| crystal | space group | theory | wavelength of the dip in reflectivity [nm] | R at the reflectance dip [%] |
|---|---|---|---|---|
| GdIn | P4/mmm | DFT (r2SCAN) | 730 | 48 |
| Ho4RhIn | F-43m | DFT (r2SCAN) | 610 | 45 |
| Pt₃Sc | P6₃/mmc | DFT (r2SCAN) | 700 | 46 |
| Al₈MgNi₆ | R3̄ | DFT (r2SCAN) | 440 | 37 |
| InTe₈Zr₄ | R3̄m | r2SCAN+rVV10 | 480 | 26 |
| AgGa₂Te₄ | P4̄2m | r2SCAN+rVV10 | 740 | 20 |
| RuTi₂Zn | P4/mmm | DFT (r2SCAN) | 410 | 50 |
| Ca₂P₃Pt₄ | I4̄m2 | DFT (r2SCAN) | 460 | 36 |
| Ru₂ScZr₂ | Cmcm | DFT (r2SCAN) | 440 | 48 |
| BIr₂MgNi | P4/mmm | DFT (r2SCAN) | 560 | 49 |
| Al₂Pt₄ScY | P6̄m2 | DFT (r2SCAN) | 480 | 40 |
| AlCrNiRu | F4̄3m | DFT (r2SCAN) | 420 | 48 |
| ordered ScMg₀.₅Zn₀.₅Pd₂ | R3̄m | DFT (r2SCAN) | 390 | 35 |
| BaPt3GeSi | Cmcm | DFT (r2SCAN) | 520 | 38 |
| Ba2RhGa | R3m | r2SCAN+rVV10 | 430 | 41 |
| C₆HfNb₅ | C2/m | DFT (r2SCAN) | 480 | 31 |
| Al₈Ca₃Pt₃ | C2/m | DFT (r2SCAN) | 420 | 47 |
| LaMgSb₂ | P4/nmm | r2SCAN+rVV10 | 600 | 32 |
| YScRh | P21/m | DFT (r2SCAN) | 570 | 41 |
| GaHfZr | Fmmm | DFT (r2SCAN) | 540 | 44 |
| Ba2AuZnGe2 | P-6m2 | DFT (r2SCAN) | 440 | 26 |
| AsIrNa | P4/nmm | DFT (r2SCAN) | 690 | 28 |
| AgBa₄In | P4/mmm | DFT (r2SCAN) | 440 | 34 |
| Al₃Cu₇ | C2/m | DFT (r2SCAN) | 600 | 52 |
| Y2NiIn2Sn4 | Cmmm | DFT (r2SCAN) | 490 | 53 |
| RuSn₄Sr | I4/mcm | DFT (r2SCAN) | 560 | 36 |
| PSeY₂ | I4₁/amd | DFT (r2SCAN) | 640 | 6 |
| Mo₂P₃ | P6̄m2 | DFT (r2SCAN) | 530 | 41 |
| Al₄Ca₂GePt₃ | P4̄m2 | DFT (r2SCAN) | 720 | 63 |
| MgTiPtCu | F-43m | DFT (r2SCAN) | 440 | 34 |
| PuB6 | Pm-3m | DFT (r2SCAN) | 470 | 29 |
| L12 CrPt3 | Pm-3m | DFT (r2SCAN) | 420 | 56 |